DFT results

When SrCuSeF (P4/nmm) (+2% uniaxial strain along [110]) is calculated with PET-OMAD-S (machine-learned potential) (remark: without LO-TO splitting), the maximum zone-center phonon frequency (no LO-TO splitting) is 300 cm⁻¹.

When rhombohedral TlRbO2 (R3m) is calculated with PBEsol, the bulk modulus B_0 is 78 GPa.